Relaxed structures from a DFT study of interstitial H in amorphous In-Ga-Zn oxide (In:Ga:Zn = 2:1:1)

They can include metastable forms and reference structures, such as a clean host or a free molecule. Learned potentials proposed many of the starting structures, and made any amorphous part.

A periodic cell (Ga18HIn36O99Zn18, charge -1), relaxed in r2SCAN:
172
Lattice="13.1053 0 0 0 13.1053 0 0 0 13.1053" pbc="T T T"
O 2.385 5.798 0.127
O 4.9 11.37 0.087
In 11.119 4.672 0.347
O 10.546 6.79 0.342
O 2.344 1.775 0.371
O 8.974 4.391 0.379
Zn 11.79 11.545 0.425
O 12.398 1.128 0.535
In 2.819 11.004 0.456
In 8.566 0.036 0.617
O 6.484 0.53 0.567
Ga 1.028 0.535 0.734
In 7.984 6.319 0.79
In 4.33 5.625 0.913
Ga 8.937 9.855 0.896
In 5.645 2.402 1.036
O 7.729 8.42 1.005
In 1.058 6.963 1.234
O 1.861 9.304 1.27
O 12.776 5.385 1.469
O 10.333 12.418 1.525
O 4.888 8.697 1.587
O 6.207 5.782 1.885
In 5.43 12.182 2.03
In 11.015 1.337 2.089
O 8.932 1.581 2.067
O 12.607 11.152 2.081
O 4.407 1.243 2.318
In 2.617 2.502 2.32
O 10.928 3.488 2.254
O 12.683 8.06 2.418
Ga 0.428 9.668 2.381
O 1.476 0.25 2.518
O 6.871 3.081 2.528
In 8.861 3.844 2.512
In 10.646 7.667 2.483
O 9.823 9.615 2.506
O 7.028 10.819 2.46
O 3.563 11.196 2.468
O 3.838 4.236 2.591
O 9.186 6.094 2.687
O 2.629 6.995 2.657
In 6.565 8.8 2.822
O 0.609 2.842 2.893
In 3.272 8.963 2.931
In 12.571 4.456 3.297
In 10.902 11.349 3.317
Zn 7.616 1.457 3.555
O 6.324 0.085 3.698
In 5.852 4.493 3.721
Zn 2.286 11.986 3.736
Zn 3.036 5.587 3.846
O 11.585 0.485 3.909
O 1.486 9.868 3.953
Zn 7.617 11.672 4.123
In 0.465 1.144 4.19
Ga 4.665 1.186 4.202
O 2.758 2.044 4.433
O 4.765 9.111 4.384
O 6.945 7.627 4.456
O 7.906 4.52 4.59
O 10.335 7.825 4.666
O 9.412 11.802 4.669
O 4.715 5.802 4.814
In 8.636 6.503 4.813
O 3.927 12.703 4.863
O 8.827 1.806 4.956
O 5.508 2.632 5.002
O 11.572 5.023 4.956
O 11.946 10.437 5.034
O 1.702 5.047 5.16
Zn 10.077 0.437 5.287
Ga 0.327 9.341 5.328
O 1.137 12.589 5.314
Ga 5.117 7.515 5.366
Zn 4.752 10.881 5.363
O 0.295 7.5 5.548
Ga 2.031 3.273 5.625
O 6.636 10.899 5.6
Zn 10.364 9.521 5.721
O 0.298 2.574 5.763
O 3.107 7.696 6.106
In 8.157 3.212 6.3
In 11.516 6.772 6.27
Ga 1.72 6.508 6.399
In 11.978 3.769 6.618
In 2.843 12.907 6.705
O 9.476 6.318 6.779
O 3.555 10.95 6.847
Zn 4.951 2.552 6.888
In 12.857 12.089 6.88
O 11.01 0.107 6.987
O 5.782 7.34 7.039
O 0.741 10.152 6.969
O 3.007 2.913 7.079
Ga 7.525 10.673 7.106
O 10.063 3.202 7.194
O 9.326 10.257 7.167
O 11.235 8.556 7.376
In 2.617 9.229 7.434
O 6.866 2.058 7.545
O 4.464 0.623 7.843
O 12.235 5.452 7.82
O 1.135 0.309 7.872
Zn 6.334 0.262 7.933
O 7.493 4.666 7.854
Zn 5.759 5.676 7.894
O 2.16 5.411 8.001
O 7.783 12.228 8.128
Zn 10.697 1.736 8.191
O 1.059 7.815 8.159
O 4.989 3.981 8.415
Ga 8.928 5.667 8.401
Zn 5.448 8.472 8.534
O 6.949 9.634 8.487
In 9.997 12.002 8.475
O 12.416 2.748 8.643
Ga 3.134 3.916 8.7
In 12.685 9.254 8.747
In 9.601 8.757 8.762
O 12.07 11.347 8.777
Ga 0.762 1.663 9.057
Zn 6.709 3.263 9.108
O 3.789 9.213 9.126
Ga 1.308 6.415 9.29
O 8.308 7.249 9.253
Zn 3.521 0.61 9.575
O 2.386 2.376 9.612
O 10.005 0.745 9.655
O 5.527 6.734 9.71
In 11.773 4.494 9.771
O 9.769 4.912 9.842
O 9.292 10.579 9.928
O 2.498 12.087 10.012
O 11.237 8.352 10.085
Ga 3.608 10.656 10.207
In 7.205 10.883 10.162
O 5.219 11.503 10.335
O 0.812 9.829 10.398
O 3.299 4.686 10.524
O 0.187 5.673 10.527
O 2.467 7.211 10.548
O 0.137 0.874 10.591
O 7.722 2.856 10.64
Ga 8.555 1.234 10.733
Ga 7.076 7.279 10.661
In 0.443 11.902 10.678
Ga 4.092 6.335 10.851
O 7.39 12.942 10.85
O 4.427 1.314 11.141
O 6.717 9.024 11.24
Zn 8.635 4.394 11.448
Ga 1.709 8.62 11.465
Zn 10.014 11.037 11.618
In 11.54 1.309 11.697
O 11.471 3.518 11.709
O 11.635 12.105 11.72
In 3.124 2.808 11.778
Zn 1.448 4.993 11.822
O 7.685 6.073 11.84
H 1.27 3.39 11.892
O 3.245 9.673 11.871
In 5.563 12.912 11.871
In 11.471 8.044 12.081
O 9.537 1.219 12.303
O 4.854 6.948 12.392
O 0.389 7.923 12.533
In 5.301 9.02 12.742
O 1.245 12.096 12.819
O 8.387 11.217 12.859
O 4.655 3.707 12.979
O 10.6 9.717 12.964

A periodic cell (Ga18HIn36O99Zn18, charge -1), relaxed in HSE06:
172
Lattice="13.1053 0 0 0 13.1053 0 0 0 13.1053" pbc="T T T"
O 4.88 11.382 0.097
O 2.413 5.786 0.181
In 11.124 4.68 0.34
O 10.561 6.79 0.334
O 2.314 1.816 0.405
O 8.989 4.404 0.36
Zn 11.759 11.543 0.449
In 2.818 11.01 0.468
In 8.574 0.041 0.61
O 6.49 0.514 0.569
O 12.391 1.133 0.564
Ga 1.025 0.556 0.77
In 4.389 5.554 0.838
In 8.002 6.321 0.77
Ga 8.955 9.84 0.884
O 7.757 8.405 1.015
In 5.643 2.365 1.051
In 1.052 6.946 1.25
O 1.851 9.33 1.267
O 12.773 5.371 1.467
O 10.321 12.426 1.548
O 4.878 8.685 1.57
O 6.227 5.759 1.84
In 5.429 12.159 2.033
In 11.001 1.332 2.107
O 8.928 1.589 2.054
O 12.591 11.136 2.091
O 10.915 3.484 2.241
O 4.39 1.243 2.312
In 2.615 2.523 2.339
O 12.662 8.06 2.389
Ga 0.42 9.659 2.389
O 1.455 0.251 2.546
O 6.873 3.087 2.507
In 8.854 3.845 2.467
In 10.64 7.663 2.493
O 9.831 9.603 2.492
O 6.992 10.796 2.486
O 3.561 11.194 2.473
O 3.856 4.243 2.558
O 9.194 6.082 2.673
O 2.501 7.062 2.751
In 6.557 8.782 2.792
O 0.619 2.854 2.932
In 3.264 8.973 2.92
In 12.547 4.443 3.278
In 10.889 11.325 3.319
Zn 7.61 1.467 3.556
O 6.315 0.087 3.673
In 5.859 4.485 3.703
Zn 2.271 11.985 3.745
Zn 3.06 5.603 3.794
O 11.588 0.511 3.913
O 1.474 9.873 3.955
Zn 7.593 11.66 4.139
In 0.459 1.151 4.209
Ga 4.655 1.177 4.189
O 2.763 2.046 4.431
O 6.964 7.631 4.427
O 4.761 9.097 4.365
O 7.905 4.515 4.581
O 9.402 11.809 4.643
O 10.332 7.792 4.667
O 4.737 5.822 4.76
In 8.636 6.49 4.797
O 3.92 12.702 4.865
O 8.803 1.782 4.974
O 5.491 2.633 4.971
O 11.624 5.02 4.963
O 11.919 10.368 4.988
O 1.753 5.038 5.14
Zn 10.081 0.428 5.28
Ga 5.143 7.518 5.342
Ga 0.321 9.339 5.332
O 1.121 12.606 5.343
Zn 4.738 10.859 5.364
Ga 2.037 3.271 5.62
O 0.306 7.501 5.606
O 6.617 10.922 5.634
Zn 10.37 9.484 5.748
O 0.311 2.576 5.784
O 3.115 7.702 6.14
In 8.185 3.22 6.291
In 11.521 6.761 6.282
Ga 1.76 6.484 6.353
In 11.989 3.769 6.621
In 2.846 12.891 6.701
O 9.485 6.282 6.755
O 3.513 10.932 6.825
Zn 4.949 2.579 6.867
In 12.879 12.114 6.934
O 11.019 0.087 6.984
O 5.79 7.348 7.016
O 0.711 10.166 6.965
O 3.019 2.952 7.075
Ga 7.52 10.667 7.124
O 10.086 3.175 7.164
O 9.313 10.238 7.179
O 11.221 8.532 7.408
In 2.576 9.227 7.443
O 6.857 2.079 7.509
O 4.456 0.61 7.83
O 12.224 5.438 7.825
O 1.162 0.32 7.893
Zn 6.342 0.28 7.877
O 7.517 4.669 7.851
Zn 5.794 5.69 7.888
O 2.154 5.445 7.992
O 7.777 12.231 8.121
Zn 10.716 1.72 8.185
O 1.036 7.887 8.242
O 4.994 4.006 8.408
Ga 8.948 5.676 8.393
Zn 5.427 8.481 8.507
O 6.923 9.649 8.504
In 9.982 11.998 8.46
O 12.417 2.744 8.656
Ga 3.14 3.938 8.695
In 9.612 8.77 8.793
In 12.662 9.283 8.78
O 12.043 11.345 8.774
Ga 0.767 1.671 9.075
Zn 6.718 3.265 9.085
O 3.771 9.23 9.114
O 8.325 7.259 9.248
Ga 1.293 6.436 9.279
Zn 3.517 0.609 9.566
O 9.969 0.727 9.617
O 2.39 2.393 9.606
O 5.539 6.759 9.693
In 11.785 4.485 9.776
O 9.789 4.919 9.83
O 9.275 10.589 9.928
O 2.493 12.079 10.023
O 11.229 8.384 10.122
Ga 3.607 10.657 10.212
In 7.194 10.883 10.169
O 5.217 11.489 10.364
O 3.317 4.698 10.516
O 0.207 5.647 10.512
O 0.769 9.853 10.463
O 0.126 0.876 10.598
O 7.734 2.844 10.616
O 2.459 7.207 10.562
Ga 8.554 1.216 10.721
Ga 7.083 7.295 10.653
In 0.467 11.92 10.746
Ga 4.099 6.351 10.811
O 7.382 12.931 10.87
O 4.387 1.276 11.166
O 6.708 9.025 11.261
Zn 8.63 4.396 11.425
Ga 1.701 8.624 11.47
Zn 10.027 11.045 11.609
In 11.557 1.319 11.733
O 11.483 3.518 11.719
O 11.648 12.118 11.742
In 3.12 2.791 11.785
Zn 1.507 5.04 11.809
O 7.691 6.084 11.826
H 1.321 3.407 11.889
O 3.241 9.672 11.875
In 5.557 12.904 11.881
In 11.494 8.053 12.103
O 9.546 1.196 12.281
O 4.857 6.933 12.361
O 0.404 7.884 12.537
In 5.259 9 12.723
O 1.278 12.134 12.843
O 8.411 11.221 12.88
O 4.69 3.652 12.954
O 10.61 9.721 12.954
